Crystal  Space group  System  Method  Remark  Result
amorphous In-Ga oxide (In:Ga = 1:5)  -  O atom (bonded to 3 Ga; 2.73 Å from the defect) at an O vacancy (charge 0; the missing O was bonded to 3 Ga; nearest metals Ga at 1.5 Å, Ga at 1.6 Å, Ga at 2.1 Å, Ga at 3.3 Å and Ga at 3.4 Å)  LAK on r²SCAN geometries  such values missed their lab check; a learned potential made the glass  ¹⁷O QCC (C_Q) 4.95 MHz
hexagonal La2O3  #164  La-site Co (Co(La)), charge +1, spin 5/2, about C3v symmetry, nucleus: La with 7 O at 2.36 to 2.67 Å, 3.99 Å from the atom with the most spin, mean of 6 alike  HSE  hardly checked against measurements for such a metal; the isotropic part lacks core polarization  eigenvalue of the ¹³⁹La hyperfine interaction tensor with the smallest absolute value 2.05 MHz; intermediate-magnitude principal value of the ¹³⁹La hyperfine tensor 2.26 MHz; principal ¹³⁹La hyperfine coupling of largest magnitude 4.82 MHz
reaction of adsorbed Mo(acac) with adsorbed O to give adsorbed Mo and adsorbed CH3C(O)2CHC(CH3)O on Mo(111)  -  acac: acetylacetonate  optB88-vdW//rev-vdW-DF2  the same calculation in rev-vdW-DF2 missed its lab check; the saddle is only one stage's, and another may be higher; DFT didn't follow the whole path  Ea relative to separately adsorbed reactants 1.60 eV
alpha-quartz GeO2  P3121  Al on Ge's site, net spin 2 μB at charge +1 and 1 μB at charge 0, in a metastable form at charge 0  DD-r²SCAN  such values missed their lab check  vertical emission energy for radiative electron capture at charge state +1 4.28 eV; E_opt (vertical), electron photoionization to the conduction band from charge 0 7.32 eV; vertical photoluminescence energy for hole capture at charge 0 0.51 eV; optical ionization energy (vertical) for hole detrapping from charge +1 3.54 eV
clean β-Ga2O3(010) surface  -  surface Ga atom (bonded to H and 3 O; 0.2 Å below the adsorbate-free surface's top heavy atom) beside reacted B2H6 (split into B2H5 (on O) and H (on Ga)), coverage = 0.73/nm2  HSE06 ΔSCF on r²SCAN+rVV10 geometries  its lab check passed, but had no case like this; the surface is metastable, as it has a lower form; other products may be lower  Ga 2p3/2 binding energy shift relative to the substrate peak -0.50 eV
SiH(NMe2)3 adsorbed on bare GaN(10-10)  -  coverage 1.01 per nm², reacted: split into SiC4H13N2 (on Ga and N) and C2H6N (on Ga), 1 Si-N bond opened  HSE06-D3//r²SCAN+rVV10  not checked against measurements; other products may be lower  reactive adsorption energy from the gas (negative if exothermic) -3.67 eV
monoclinic ZrO2  P21/c  Sc on Zr's site next to Sc on Zr's site, charge -1, spin 1/2, about C1 symmetry, nucleus: Zr with 7 O at 2.05 to 2.24 Å, 2.24 Å from the atom with the most spin  r²SCAN on HSE06 geometries  this charge is never the stable one; the isotropic part lacks core polarization; in a test radical the isotropic part was over 25% off the all-electron value  axial hyperfine parameter b of ⁹¹Zr (defined by A∥ = a + 2b) 0.52 MHz
Ga-Zn-O in the amorphous phase (Ga:Zn at. ratio 2:1)  -  O atom (bonded to 2 Ga and 1 Zn; 3.31 Å from the defect) at an O vacancy holding two H (charge 0; as two H on metals; the missing O was bonded to 2 Ga and 2 Zn; nearest metals Ga at 2.2 Å, Ga at 2.4 Å, Zn at 2.5 Å, Zn at 2.6 Å and Ga at 3.6 Å)  r²SCAN  not checked against measurements; a learned potential made the glass; with the core hole its sign may differ  initial-state ΔBE(O 1s) vs. the O mean in the defect-free film 0.18 eV; initial-state ΔBE(O 1s) vs. the same atom without the defect 0.21 eV